First-principles data

| Compound | Theory | Remark | Result |
|---|---|---|---|
| NbZn3 contact to AlGaAs2(001) | r2SCAN with HSE06 band edges | this method failed its lab check | n-type SBH 0.82 eV; p-type SBH 0.92 eV |
| tetragonal ZrO2(001)/tetragonal AgTaF6(001) stack | r2SCAN+rVV10 | - | W_sep 0.73 J/m2; shortest film–substrate distance 2.22 angstrom; interfacial dipole 0.81 eV |